## Na₂CoSnO₄ (P2/m)
HISS results
me*: 0.37 m₀

## LiZnAsO₄ (I4̄)
r2SCAN+rVV10 results
me*: 0.45 m₀

## MgB₂Se₃S (Cm)
r2SCAN+D3(BJ)-ATM results
me*: 0.53 m₀

## Ca₂Ti₂SnO₈ (C2/m)
DFT (LDA) results
remark: doubtful
me*: 2.08 m₀

## Ca₆Se₃O₂ (C2/m)
DFT-r2SCAN results
remark: doubtful: the gap is so narrow that the bands may be inverted
me*: 0.78 m₀

## Sr2Sb2O5 (C2/m)
DFT-r2SCAN results
remark: doubtful
me*: 1.46 m₀

## CdZn₂SeTe₂ (P2)
DFT-PBEsol results
remark: doubtful: the gap is so narrow that the bands may be inverted
me*: 0.05 m₀

## Li₂InAlS₂Se₂ (P1)
DFT-r2SCAN results
me*: 0.34 m₀

## Li₂CdCl₂Br₂ (Cmmm)
MS1 results
me*: 0.38 m₀

## RbPbIrH₆ (P3m1)
PBEsol+SOC results
me*: 1.29 m₀

## NaAg₃TiSe₄ (P4̄3m)
DFT-PBEsol results
me*: 0.57 m₀

## Sr₃VBiO₈ (R3m)
DFT-HSE06 results
me*: 0.43 m₀

## ZnIn₄As₄S (R3m)
DFT-HSE06 results
me*: 0.05 m₀

## Cs3RbS2 (P-4m2)
MS2 results
me*: 0.38 m₀

## CaSiAs₂ (I4̄2d)
DFT (LDA) results
me*: 0.44 m₀

## Cs₂CaS₂ (Ibam)
DFT-PBEsol results
me*: 0.34 m₀